Computed values

Compound & Space group & Theory & Shear modulus [GPa] & Elastic modulus (E) [GPa] \\
\hline
rhombohedral Cs₂Rb₃KTa₂O₈ & #146 & r²SCAN & 8 & 21 \\